Mo$_5$Ta(11$\bar{2}$0) slab (P$\bar{3}$m1, no. 164), thickness t = 8.9 Å; r²SCAN; work function φ: 4.61 eV